Ti3Sn2O10 (space group Cmm2) was studied in HSE06, of the electrons alone, at long wavelengths, where its birefringence equals 0.173 and its refractive index equals 2.240.